Computed values

DFT-r2SCAN run on V_O near the a-ZrO₂/a-Al₂O₃ interface, layer: amorphous Al₂O₃, distance from interface 2: 5.2 Å, bonded atoms: 3 Al (remark: one site in one model; shallow levels aren't counted; a lower structure may be missing) finished: stable charge with the Fermi level at the VBM of amorphous ZrO2 = 2 e, stable charge with the Fermi level at the CBM of amorphous ZrO2 = 0.00 e